Calculated properties

| formula | space group | system | functional | remark | log10 permeability in atoms/(m·s) at 100 °C | log10 permeability in atoms/(m·s) at 400 °C | log10 permeability in atoms/(m·s) at 800 °C |
|---|---|---|---|---|---|---|---|
| TiN | Fm-3m | P migration by the interstitial mechanism, at rest P takes a site of N and pushes that atom out, under 1 bar of P2, as if the solution stayed dilute and no compound formed | r2SCAN+rVV10 + harmonic transition-state theory on rescaled r2SCAN geometries and vibrations | not checked against measurements; the small cell strains the interstitial, raising its energy; the small cell strains the saddle, raising its energy; a lower path may have been missed | -107.0 | -51.3 | -25.4 |
| iridium oxide (IrO2) | P42/mnm | I(i) diffusion, ∥ [001] (fastest axis), P_HI = P_H2 = 1 bar, dilute behavior assumed, formation of compound phases excluded | r2SCAN + harmonic transition-state theory | not checked against measurements; the small cell strains the interstitial, raising its energy; in at least one functional the barrier is too small to resolve; reaching this path from the most stable site may cost more | -105.7 | -51.3 | -26.1 |
| platinum dialuminide (PtAl2) | Fm-3m | Ar(i) diffusion, resting configuration: Ar substitutes for Pt and expels it, in Ar gas at 1 bar, ideal dilute solution without compound formation | PBEsol + harmonic transition-state theory on rescaled r2SCAN geometries and vibrations | not checked against measurements; the lowest interstitial has a host atom off its site, which may take a high barrier to reach; in the undisturbed crystal it would dissolve less, bind to vacancies much more strongly and perhaps move faster; the saddle has a very soft mode, so its vibrations are rough; one saddle of the network is mostly a move of host atoms, with an assumed prefactor; reaching this path from the most stable site may cost more | -67.0 | -29.9 | -12.6 |
| tungsten mononitride (WN) | Pm-3m | S(i) diffusion, S replacing N at rest, the N atom kicked out, gas reference S2 at 1 bar, dilute, no compounds formed | r2SCAN + harmonic transition-state theory | not checked against measurements; the lowest interstitial has a host atom off its site, which may take a high barrier to reach; in the undisturbed crystal it would dissolve less, bind to vacancies more strongly and perhaps move faster; one saddle of the network is mostly a move of host atoms, with an assumed prefactor; a lower path may have been missed | -78.1 | -35.6 | -15.8 |
| tantalum disilicide (TaSi2) | P6222 | P(i) diffusion, phosphorus substitutes for and ejects a lattice silicon atom during migration, along [001], where diffusion is fastest, exposed to PH3 and H2 at 1 bar each, hypothetical dilute solid solution with no compound formed | RPBE + harmonic transition-state theory on rescaled r2SCAN geometries and vibrations | not checked against measurements; one saddle of the network is mostly a move of host atoms, with an assumed prefactor | -41.5 | -13.0 | 0.4 |
| Ni2Al3 | P-3m1 | Cl(i) diffusion, 1 bar Cl2 atmosphere, fastest transport direction, lying in the (001) plane, ideal dilute solution assumed, compound formation excluded | PBEsol + harmonic transition-state theory on rescaled r2SCAN geometries and vibrations | not checked against measurements; the lowest interstitial has a host atom off its site, which may take a high barrier to reach; in the undisturbed crystal it would dissolve less, bind to vacancies much more strongly and perhaps move faster; one hop wasn't confirmed by a DFT saddle, so a barrier may be higher; reaching this path from the most stable site may cost more | -16.9 | -1.4 | 5.9 |
| titanium carbide (TiC) | Fm-3m | I(i) diffusion, ground state I on a C site with the C atom pushed out, 1 bar each of HI and H2, dilute limit, no compound formation | RPBE + harmonic transition-state theory on rescaled r2SCAN geometries and vibrations | not checked against measurements; the small cell strains the interstitial, raising its energy; the small cell strains the saddle, raising its energy; a lower path may have been missed | -177.5 | -90.4 | -50.0 |
| titanium trialuminide (TiAl3) | I4/mmm | I(i) diffusion, resting configuration: I substituting for Al, displaced Al atom pushed off its site, maximum-diffusivity direction, near-isotropic, P_HI = P_H2 = 1 bar, dilute solution assumed, no compound formed | RPBE + harmonic transition-state theory on rescaled r2SCAN geometries and vibrations | not checked against measurements; the lowest interstitial has a host atom off its site, which may take a high barrier to reach; a lower, broken-up form of the interstitial isn't counted; the small cell strains the saddle, raising its energy; one saddle of the network is mostly a move of host atoms, with an assumed prefactor; a lower path may have been missed; reaching this path from the most stable site may cost more | -82.8 | -38.5 | -17.8 |
| Ni3Al | Pm-3m | Cl migration by the interstitial mechanism, under 1 bar each of HCl and H2, as if the solution stayed dilute and no compound formed | r2SCAN + harmonic transition-state theory | not checked against measurements; run without spin, though r2SCAN would give the crystal moments; the small cell strains the interstitial, raising its energy; the small cell strains the saddle, raising its energy | -67.0 | -29.3 | -11.7 |
| titanium disilicide (TiSi2) | Cmcm | N(i) diffusion, ∥ [001] (fastest axis), P_NH3 = P_H2 = 1 bar, dilute behavior assumed, formation of compound phases excluded | RPBE + harmonic transition-state theory on rescaled r2SCAN geometries and vibrations | not checked against measurements; an unconverged hop may be higher | -16.8 | 1.2 | 9.8 |
| iridium monosilicide (IrSi) | Pnma | F(i) diffusion, parallel to [010], the direction of highest diffusivity, in F2 gas at 1 bar, treated as a dilute solid solution with no compound phases, at equilibrium F replaces one Si and pushes it off its site | r2SCAN+rVV10 + harmonic transition-state theory on rescaled r2SCAN geometries and vibrations | not checked against measurements; the barrier along one axis is at rougher settings; one hop wasn't confirmed by a DFT saddle, so a barrier may be higher | 4.3 | 10.0 | 12.7 |